First-principles data

Task: estimate the r2SCAN on r2SCAN+rVV10 geometries result for a surface Ru atom (bonded to 2 H and 9 Ru; level with the adsorbate-free surface's top heavy atom) beside reacted O3 (split into H2O2 (with H2 from the slab, on Ru) and O (on Ru)) on Ru(0001), with a full layer of H in fcc hollows (coverage 0.99 per nm²) (remark: other products may be lower).
Answer: ground-state QTAIM charge of Ru 0.10 e and Bader atomic charge q(Ru) in the core-hole final state, hole charge counted -0.21 e